Calculated properties

Within r²SCAN+SOC, C12H15N5O3 (No. 2) is found to have a valence-band spin-splitting energy of 0.00 meV, a coefficient α of the SOC-induced valence-band spin splitting of 0.00 eV Å, a spin splitting of the conduction band of 0.00 meV and a spin-splitting strength α in the conduction band of 0.00 eV Å.

Y6PdSe5 (No. 12) was studied in r2SCAN meta-GGA, where its unscreened Drude plasma energy equals 1.88 eV, its minimum unscreened plasma energy over polarizations equals 1.70 eV, its energy of the lowest plasmon mode equals 12.15 eV, its negative of the ratio of the real to the imaginary part of the permittivity at 633 nm equals 0.58, its solar absorptance of an opaque sample equals 51 % and its T_vis of a 10 nm film equals 60 %.

Within r2SCAN meta-GGA, La3Sn5 (No. 63) is found to have a volume-normalized absorption cross section of a small nanosphere in water (400–700 nm) of 13 μm²/μm³ and a volume-normalized absorption cross section of a small nanosphere in water (700–1350 nm) of 4.9 μm²/μm³.

Within r2SCAN meta-GGA, ZrW4Mo5 (No. 123) is found to have a Zr 4d electron count per atom (filled states) of 3.1, a Zr 4d-band center vs. EF (occupied states) of -1.93 eV, a W 5d electron count per atom (filled states) of 4.8, a W 5d-band center vs. EF (occupied states) of -2.95 eV, a Mo 4d electron count per atom (filled states) of 5.3 and a Mo 4d-band center vs. EF (occupied states) of -2.69 eV.